Simulation summary

* BaSrBi in I4/mmm, +2% biaxial strain in the (001) plane: PBEsol εzz (z normal to the (001) plane) -0.936 %